* chalcopyrite ZnSnP2 (I-42d), +2% biaxial strain in the (110) plane: PBE0 calculated band gap Eg 1.99 eV [experimental value: unstrained ZnSnP2 (I-42d): band gap = 1.45 eV (298 K)]
* CPbZr3 (Cmcm, orthorhombic), (010) in-plane biaxial strain of +0.8%: DFT (PBEsol) calculated band gap Eg 0.00 eV
* As2CaCu2Sr (P-3m1, trigonal), +1.5% strain along [0001], no Poisson relaxation: hybrid DFT (HSE06) calculated band gap Eg 0.46 eV
* AsGa3In3NP4 (P1, triclinic), (010) in-plane biaxial strain of -0.75%: hybrid DFT (HSE06) calculated band gap Eg 1.09 eV